r²SCAN run on RhPt3Sb8(0001) surface (R-3), 11.1 Å thick layer finished: average nearest-neighbor distance ⟨d_NN⟩ = 2.673 Å, film thickness (nucleus to nucleus) = 9.606 Å, shortest interatomic distance = 2.640 Å
MS-PBEl run on Ga5As3Sb2(100) surface (I-4m2), 8.3 Å thick layer finished: CBM depth below vacuum = 3.95 eV
PET-OMat-S (machine-learned potential) run on Fe4PtPd2Ni3 (P4mm) (remark: without LO-TO splitting) finished: highest optical phonon frequency at Γ = 263 cm^-1
rVV10 run on Sn3ZnO4 (Amm2), Ga dopant on a Zn site (site 1 of 2), 1 out of 4 finished: total spin magnetic moment of the cell = 1 μB, largest atomic spin magnetic moment = 0.145 μB
PET-OMAD-S (machine-learned potential) run on Ga2TeSe4 (I4/m) finished: polycrystalline shear modulus in the Voigt-Reuss-Hill approximation = 22.96 GPa, VRH Young's modulus = 52.17 GPa, elastic stiffness constant C11 = 50.04 GPa, elastic stiffness constant C12 = -0.61 GPa, elastic stiffness constant C13 = 11.64 GPa, elastic stiffness constant C33 = 80.83 GPa
r2SCAN+SOC run on WMo7 (R-3m), neutral Mo vacancy (site 1 of 3), simulation box of 32 atoms (remark: doubtful) finished: DOS within ~0.4 eV of E_F = 0.559 states/eV per atom
r2SCAN+D3(BJ)-ATM run on Pt2Cu3Al2 (R3m), neutral Al vacancy (next to 6 Al and 6 Cu), simulation box of 28 atoms finished: DOS within ~0.4 eV of E_F = 0.391 states/eV per atom
r²SCAN run on NbFeIrAl(110) surface (F-43m), 4.3 Å thick layer finished: DOS within ~0.2 eV of E_F = 0.675 states/eV per atom, spin polarisation in the vicinity of the Fermi level = 31.26 %, largest atomic spin magnetic moment = 2.635 μB